- non-crystalline Si<sub>0.65</sub>Y<sub>0.24</sub>Al<sub>0.11</sub>O<sub>1.825</sub>: r2SCAN (remark: a learned potential made the glass) static dielectric constant 6.98
- amorphous Si42Ti35Ta23 oxide: r2SCAN (remark: a learned potential made the glass) static dielectric constant 10.5
- non-crystalline Sn<sub>0.45</sub>Ga<sub>0.3</sub>Si<sub>0.16</sub>In<sub>0.09</sub>O<sub>1.805</sub>: r2SCAN (remark: a learned potential made the glass) static dielectric constant 11.7
- non-crystalline Zn<sub>0.65</sub>Sn<sub>0.24</sub>Al<sub>0.11</sub>O<sub>1.295</sub>: r2SCAN (remark: a learned potential made the glass) static dielectric constant 12.7
- non-crystalline Ta<sub>0.5</sub>Ti<sub>0.37</sub>Nb<sub>0.13</sub>O<sub>2.315</sub>: r2SCAN (remark: a learned potential made the glass) static dielectric constant 23.4
- non-crystalline As<sub>43</sub>Ge<sub>22</sub>Te<sub>35</sub>: r2SCAN (remark: a learned potential made the glass) static dielectric constant 21.4
- non-crystalline Al<sub>0.75</sub>Ti<sub>0.25</sub>O<sub>1.625</sub>: r2SCAN (remark: a learned potential made the glass) static dielectric constant 13.0
- non-crystalline Zn<sub>0.35</sub>Sn<sub>0.3</sub>In<sub>0.2</sub>Si<sub>0.15</sub>O<sub>1.55</sub>: r2SCAN (remark: a learned potential made the glass) static dielectric constant 12.0
- non-crystalline B<sub>0.61</sub>Si<sub>0.26</sub>Li<sub>0.13</sub>O<sub>1.5</sub>: r2SCAN (remark: a learned potential made the glass) static dielectric constant 4.04
- non-crystalline Ge<sub>28</sub>Se<sub>67</sub>Sn<sub>5</sub>: r2SCAN (remark: a learned potential made the glass) static dielectric constant 8.42
- amorphous Sb16Sn9Se75: r2SCAN (remark: a learned potential made the glass) static dielectric constant 16.3
- non-crystalline Al<sub>0.46</sub>Hf<sub>0.29</sub>Ta<sub>0.25</sub>O<sub>1.895</sub>: r2SCAN (remark: a learned potential made the glass) static dielectric constant 13.8
- non-crystalline Zn<sub>0.42</sub>Ga<sub>0.3</sub>Sn<sub>0.28</sub>O<sub>1.43</sub>: r2SCAN (remark: a learned potential made the glass) static dielectric constant 13.8
- non-crystalline Se<sub>53</sub>Si<sub>47</sub>: r2SCAN (remark: a learned potential made the glass) static dielectric constant 7.46
- non-crystalline Hf<sub>0.57</sub>Al<sub>0.43</sub>O<sub>x</sub>N<sub>y</sub> (N/(N+O) = 0.22): r2SCAN (remark: a learned potential made the glass) static dielectric constant 16.9
- non-crystalline Zn<sub>0.79</sub>In<sub>0.13</sub>Sn<sub>0.08</sub>O<sub>1.145</sub>: r2SCAN (remark: a learned potential made the glass) static dielectric constant 13.9
- non-crystalline In<sub>0.57</sub>Sn<sub>0.26</sub>W<sub>0.17</sub>O<sub>1.885</sub>: r2SCAN (remark: a learned potential made the glass) static dielectric constant 16.0
- non-crystalline As<sub>29</sub>Ge<sub>30</sub>Se<sub>12</sub>Te<sub>29</sub>: r2SCAN (remark: a learned potential made the glass) static dielectric constant 20.7
- non-crystalline In<sub>0.67</sub>Si<sub>0.21</sub>Zn<sub>0.12</sub>O<sub>1.545</sub>: r2SCAN (remark: a learned potential made the glass) static dielectric constant 13.1
- melt-quenched amorphous ITO (Sn:In = 79:21): r2SCAN (remark: a learned potential made the glass) static dielectric constant 15.5
- non-crystalline Al<sub>0.36</sub>Hf<sub>0.36</sub>Ti<sub>0.28</sub>O<sub>1.82</sub>: r2SCAN (remark: a learned potential made the glass) static dielectric constant 18.1
- non-crystalline Zr<sub>0.46</sub>La<sub>0.21</sub>Si<sub>0.17</sub>Ba<sub>0.16</sub>O<sub>1.735</sub>: r2SCAN (remark: a learned potential made the glass) static dielectric constant 18.0
- non-crystalline Si<sub>0.75</sub>Sr<sub>0.25</sub>O<sub>x</sub>N<sub>y</sub> (N/(N+O) = 0.67): r2SCAN (remark: a learned potential made the glass) static dielectric constant 9.62
- non-crystalline Sn<sub>0.71</sub>Si<sub>0.29</sub>O<sub>2</sub>: r2SCAN (remark: a learned potential made the glass) static dielectric constant 11.1